LiAlSe2 (P-4m2) was studied in r2SCAN+rVV10, where its lowest zone-center optical phonon frequency (negative if imaginary) equals 131.3 cm⁻¹.
C2 La1 Sb1 Y1 (#107) (fixed LaYSbO2 cell) was studied in hybrid DFT (HSE06), where its near-Fermi-level density of states (DOS, window half-width ≈ 0.2 eV) equals 0.699 states/eV per atom.
Ba2 Ca2 Ge1 O8 Si1 (#6) was studied in hybrid DFT (HSE06), where its calculated minimum direct band gap equals 5.781 eV.
Hf2 N4 Ti1 Zr1 (#187) was studied in DFT (PBEsol), where its near-Fermi-level density of states (DOS, window half-width ≈ 0.2 eV) equals 0.276 states/eV per atom, its shear modulus (VRH average) equals 160.5 GPa, its isotropic Young's modulus in the Voigt–Reuss–Hill (VRH) scheme equals 402.7 GPa, its C11 equals 528.1 GPa, its C12 equals 148.8 GPa and its C13 equals 132.3 GPa.
Within DFT (r2SCAN), Ba4 Bi1 O1 P1 (#107) (remark: without LO-TO splitting) is found to have a highest phonon wavenumber at q = 0 (without LO–TO splitting) of 281 cm⁻¹.
Au2 Cs3 P2 Rb1 (#6) was studied in DFT (PBEsol), where its m_h* (harmonic average over directions) equals 0.905 m0, its shear modulus (VRH average) equals 6.91 GPa, its isotropic Young's modulus in the Voigt–Reuss–Hill (VRH) scheme equals 18.54 GPa, its Poisson's ratio (Voigt–Reuss–Hill average) equals 0.342 and its polycrystalline longitudinal sound velocity equals 2.192 km/s.
Within DFT (r2SCAN), O8 Si3 Ti1 (#65) is found to have a shear modulus (VRH average) of 186.4 GPa, an isotropic Young's modulus in the Voigt–Reuss–Hill (VRH) scheme of 460.0 GPa, a Poisson's ratio (Voigt–Reuss–Hill average) of 0.234, a polycrystalline longitudinal sound velocity of 11.22 km/s and a transverse sound velocity v_t of the polycrystalline aggregate of 6.614 km/s.
SiTe (Cmc21) was studied in HSE06+D3(BJ), where its mean atomic volume equals 26.4 Å^3/atom.
TaW2Ti (Imm2) (on the lattice of TaW2Mo) was studied in optPBE-vdW, where its near-Fermi-level density of states (DOS, window half-width ≈ 0.2 eV) equals 0.950 states/eV per atom and its mean Fermi speed equals 4.119 10⁵ m/s.
ordered CdSe0.125Te0.875 (#115) was studied in evGW0@PBEsol, where its calculated E_g equals 1.15 eV.
Within DFT (PBEsol), half-Heusler lanthanum platinum bismuthide is found to have a bulk elastic modulus of 89 GPa.
Within HLE17, Hg1 Se4 Te1 Zn4 (#44) is found to have a calculated E_g of 1.18 eV.
Within PET-MAD-S 1.6 (machine-learned potential), La2 Rh1 (#166) ((0001)-plane biaxial strain: -2.4%) is found to have a lowest zone-center optical phonon frequency (negative if imaginary) of 71.53 cm⁻¹.
Within PET-MAD-S 1.6 (machine-learned potential), As1 Ba4 Bi1 Hg2 Sb2 (#6) is found to have a ΔH_f of -0.97 eV atom⁻¹.
When unstrained HfO2 (phase not stated) is measured, the thermal conductivity is 1.7 W/(m K) (298 K, typical insulator ceramic, specific gravity 9.0). ferroelectric orthorhombic hafnium oxide (+1% uniaxial strain parallel to [100]) was studied in DFT (r2SCAN), where its lowest zone-center optical phonon frequency (negative if imaginary) equals 120.9 cm⁻¹, its average lattice thermal conductivity at room temperature equals 9.937 W/m·K and its mean phonon thermal conductivity κ_ph at room temperature, excluding phonon-isotope scattering equals 9.965 W/m·K.
Within HSE12s+SOC, Al5As3Se3 (Pmm2) is found to have a mean atomic volume of 24.1 Å^3/atom.
Cu1 Hf1 Zr2 (#123) (fixed HfZr2Ag cell) was studied in DFT (PBEsol) (remark: doubtful), where its Drude plasma energy ħω_p averaged over directions equals 3.035 eV, its ω_p (basal plane) equals 3.167 eV, its intraband plasma energy for polarisation parallel to the c axis equals 2.754 eV and its ρλ figure of merit for c-axis transport equals 29.26 10⁻¹⁶ Ω m².
CO2 (R-3m) (at 6 GPa) was studied in GW (G0W0 from r2SCAN) (remark: doubtful: the step to a band edge, which was taken from another method's bands, may not hold here), where its calculated E_g equals 10.58 eV.
LiYAuAl (F-43m) was studied in DFT (r2SCAN), where its conduction-band effective mass equals 0.51 m0.
Within HISS, Ge1 La2 Ru1 (#38) (remark: without LO-TO splitting) is found to have a highest phonon wavenumber at q = 0 (without LO–TO splitting) of 197 cm⁻¹.
Within DFT (PBEsol), scheelite-type ScVO4 (I41/a) (+1.5% biaxial strain in the (001) plane) is found to have a lowest zone-center optical phonon frequency (negative if imaginary) of 174.6 cm⁻¹, an average high-frequency dielectric constant of 6.143, a directionally averaged long-wavelength refractive index of 2.479 and a Δn (n_e − n_o) of -0.167.
RbLiCdSe2 (I-4m2) was studied in DD-PBE0, where its calculated E_g equals 2.69 eV.
Hf1 Se6 Sn1 Zr1 (#146) was studied in r2SCAN+rVV10, where its lowest zone-center optical phonon frequency (negative if imaginary) equals 46.28 cm⁻¹.
Within Stillinger-Weber (force field), ordered Hg0.5Zn0.5Se (#33) is found to have a shear modulus (VRH average) of 22.67 GPa, an isotropic Young's modulus in the Voigt–Reuss–Hill (VRH) scheme of 60.15 GPa, a maximum phonon frequency at Γ (simulation cell) of 316.3 cm⁻¹, a Poisson's ratio (Voigt–Reuss–Hill average) of 0.327, a polycrystalline longitudinal sound velocity of 3.561 km/s and a transverse sound velocity v_t of the polycrystalline aggregate of 1.806 km/s.
Within hybrid DFT (HSE06), Cs4TlCl5 (I4) is found to have a calculated minimum direct band gap of 5.260 eV.
Ge1 Mg3 O1 (#221) was studied in DFT (PBEsol), where its mean atomic volume equals 14.9 Å^3/atom.
As3 Au2 Ba3 Pt1 (#155) was studied in HSE12, where its bulk elastic modulus equals 62 GPa.
Mg1 N1 Zr3 (#221) (fixed MgTi3N cell) was studied in DFT (r2SCAN), where its near-Fermi-level density of states (DOS, window half-width ≈ 0.2 eV) equals 0.323 states/eV per atom, its Drude plasma energy ħω_p averaged over directions equals 4.436 eV and its bulk resistivity × MFP, directional mean equals 15.03 10⁻¹⁶ Ω m².
Within PBEsol+U+D4, ZnInNO (Pmc21) is found to have a lowest zone-center optical phonon frequency (negative if imaginary) of 75.65 cm⁻¹.
Al2 In1 N4 Sc1 (#12) (at 4 GPa) was studied in DFT (PBEsol), where its lowest zone-center optical phonon frequency (negative if imaginary) equals 167.8 cm⁻¹, its average lattice thermal conductivity at room temperature equals 14.44 W/m·K and its mean phonon thermal conductivity κ_ph at room temperature, excluding phonon-isotope scattering equals 14.45 W/m·K.
Au1 Cu5 Pt2 (#139) was studied in vdW-DF-cx (remark: doubtful: it includes the strain energy of another functional's geometry), where its ΔH_f equals -0.10 eV atom⁻¹.
TaV2SiC4 (P3m1) (at 4.5 GPa) was studied in DFT (PBEsol), where its lowest zone-center optical phonon frequency (negative if imaginary) equals 81.21 cm⁻¹.